Task: estimate the DFT-r2SCAN result for ordered YTe0.25Se0.5S0.25 in P2/m.
Answer: EFG Vzz (Te) 3.76 ×10²¹ V/m², EFG asymmetry parameter η at the Te site 0.10, EFG Vzz (S) -0.68 ×10²¹ V/m², EFG asymmetry parameter η at the S site 0.36, S quadrupolar coupling constant CQ (absolute value) 1.13 MHz and highest pure quadrupole resonance frequency of sulfur 0.579 MHz

Q: What does DFT-r2SCAN give for AgZnScCl6 in P-31c?
A: The EFG Vzz (Ag) is -1.01 ×10²¹ V/m², the EFG asymmetry parameter η at the Ag site is 0.00, the EFG Vzz (Zn) is 0.018 ×10²¹ V/m², the EFG asymmetry parameter η at the Zn site is 0.00, the Zn quadrupolar coupling constant CQ (absolute value) is 0.053 MHz and the highest pure quadrupole resonance frequency of zinc is 0.016 MHz.

Task: estimate the DFT-r2SCAN result for Sc6Ni5Ru in Cmmm.
Answer: 3d orbital population per Sc atom (occupied states) 1.9, Sc 3d-band center vs. EF (occupied states) -2.23 eV, 3d orbital population per Ni atom (occupied states) 8.9, Ni 3d-band center vs. EF (occupied states) -2.10 eV, 4d orbital population per Ru atom (occupied states) 7.6 and Ru 4d-band center vs. EF (occupied states) -2.29 eV

Q: What does DFT-r2SCAN give for AgGa5Al6 in C2/m?
A: The spectral reflectance R(λ) at 450 nm is 90 %, the spectral reflectance R(λ) at 550 nm is 90 %, the spectral reflectance R(λ) at 633 nm is 90 % and the spectral reflectance R(λ) at 650 nm is 90 %.

Q: What does DFT-HSE06 give for Rb2U3TcO12 in R-3m?
A: The computed Eg (direct) is 2.53 eV.

Q: What does DFT-r2SCAN give for Sr2CaBiO6 in P21/c?
A: The computed fundamental gap including spin–orbit effects is 0.00 eV.

Q: What does r2SCAN+U+rVV10 give for AgMnScBr6 in P-31c?
A: The magnetic moment is 0.00 μ_B/atom.

Task: estimate the DFT-r2SCAN result for Ni21InB20 in Pm-3m.
Answer: 3d orbital population per Ni atom (occupied states) 8.8, Ni 3d-band center vs. EF (occupied states) -2.33 eV, 5s orbital population per In atom (occupied states) 1.3, In 5s-band center vs. EF (occupied states) -6.26 eV, 5p orbital population per In atom (occupied states) 2.1 and In 5p-band center vs. EF (occupied states) -3.43 eV

Q: What does DFT-r2SCAN give for KNb4O5F in P4/mmm?
A: The unscreened plasma frequency is 2.59 eV, the square root of the mean-square Fermi velocity is 4.34 ×10⁵ m/s, the ρ0 × λ is 34.6 ×10⁻¹⁶ Ω m², the minimum plasma frequency is 0.91 eV, the max. plasma freq. is 3.11 eV and the ρλ product along the best axis is 24.6 ×10⁻¹⁶ Ω m².

Task: estimate the DFT-r2SCAN result for CaYPt4In2 in P-6m2.
Answer: unscreened Drude plasma energy 4.70 eV, minimum principal-axis bare plasma energy ħω_p,min 3.98 eV, ħω of the lowest plasmon 11.62 eV, Q_LSP (−ε′/ε″) at 633 nm 0.31, solar absorptivity of the opaque material 37 % and visible light transmittance of a 10 nm film 33 %

Task: estimate the DFT-r2SCAN result for Ag2Ga2GeO6 in C2/m.
Answer: elastic tensor component C44 6.1 GPa, elastic tensor component C55 5.8 GPa, elastic tensor component C66 85.0 GPa, elastic tensor component C15 0.9 GPa, elastic tensor component C25 4.7 GPa and elastic tensor component C35 13.1 GPa

Q: What does DFT-r2SCAN give for BaCrN2 in Cmce?
A: The E_f is -0.97 eV per atom.

Task: estimate the DFT-r2SCAN result for Cu3ScO6 in Cmmm.
Answer: slope of Eg versus pressure -0.5 meV/GPa, computed hydrostatic deformation potential of the gap (dE_g/dlnV) 0.09 eV, computed hydrostatic deformation potential of the lowest direct gap (dE/d ln V) 0.20 eV, normalized volume derivative of the magnetic moment, (V/M)(dM/dV) 0.00 and bulk modulus −V(∂P/∂V) 192 GPa

Q: What does DFT-r2SCAN give for YCoGa4 in Cmcm?
A: The nearest-neighbour bond length d(Co–Ga) is 2.30 Å, the closest Ga–Ga contact distance is 2.55 Å and the nearest-neighbour bond length d(Y–Ga) is 2.97 Å.

Q: What does r2SCAN+rVV10 give for Y6Sb3AsS2 in C2/m?
A: The modulus of elasticity in shear is 49.4 GPa, the Young's modulus of elasticity is 122 GPa, the Poisson's ratio is 0.24, the calculated density is 5.59 g/cm³, the bulk modulus −V(∂P/∂V) is 77.2 GPa and the universal anisotropy factor AU is 0.86.

Task: estimate the DFT-r2SCAN result for LaNiAl3 in Pnma.
Answer: PDOS(EF) of lanthanum 5d orbitals per eV per atom of La 0.90, PDOS(EF) of lanthanum 4f orbitals per eV per atom of La 0.077, PDOS(EF) of nickel 3d orbitals per eV per atom of Ni 0.40 and PDOS(EF) of aluminum 3p orbitals per eV per atom of Al 0.29